Simulation summary

r²SCAN+rVV10 gives Be2CaTe2 (10-17) [#166] a work function of 3.1 eV.

RPA, on RPBE's structures predicts that In2Zr (0 0 1) [#141] (sites: 1) has an adsorption energy of H in the RPA of 0.10 eV, an adsorption energy of N in the RPA of -0.72 eV and an adsorption energy of H less that of N in the RPA of 0.82 eV.

DFT-r2SCAN gives WV3O8 [#65] a density of 6.26 g/cm³, an energy above competing phases of -10 meV/atom, a cohesive energy of 6.30 eV/atom and a states at Fermi level of 0.08 per eV per atom.

r²SCAN+rVV10 gives Pb2Se3 [R-3m] a density of 7.91 g/cm³, an energy above competing phases of 184 meV/atom, a cohesive energy of 3.21 eV/atom and a states at Fermi level of 0.50 per eV per atom.

r²SCAN+rVV10 gives C3O6BCl3 [#146] a net moment of 0.0 μB per atom.

DFT-r2SCAN predicts that Ru2USi2 [#139] has an energy of formation of -0.8 eV per atom.

DFT-r2SCAN gives Ag7Pd [#225] a density of 10.57 g/cm³, an energy above competing phases of 0 meV/atom, a cohesive energy of 3.06 eV/atom and a states at Fermi level of 0.22 per eV per atom.

DFT-r2SCAN predicts that MoSi (1 1 0) [#129] (slab: large) has an adsorption energy of C by r2SCAN of 1.81 eV, an adsorption energy of O by r2SCAN of -0.89 eV and an adsorption energy of C less that of O by r2SCAN of 2.70 eV.

DFT-r2SCAN predicts that Gd7TiTa8O32 [C2] (remark: the magnetic order is undecided) has a largest atomic moment of 6.87 μB, a magnetisation of 0.12 T and a lead of parallel spins over the best other order of -1 meV per magnetic atom.

DFT-r2SCAN gives USc6C6 [P1] a bulk modulus of 125 GPa.

DFT-r2SCAN gives Hf2NiGe2PS [P4/nmm] a net moment of 0.0 μB per atom.

DFT-r2SCAN predicts that OsSi2P4 [Cc] has a shear modulus of 111 GPa and a Young's modulus of 269 GPa.

r²SCAN+rVV10 predicts that IrPS (1 1 0) [#198] has a surface energy of 2.4 J/m².

DFT-r2SCAN predicts that Y2Bi12InIrO24 [R-3] has a density of 8.42 g/cm³, an energy above competing phases of 124 meV/atom and a cohesive energy of 4.33 eV/atom.

DFT-HSE06 gives Zn3Bi2B7N7 [#143] a computed band gap with spin-orbit coupling of 2.35 eV.

DFT-r2SCAN predicts that VTaRbCsN4 [#82] has a volume of 19 Å³ per atom.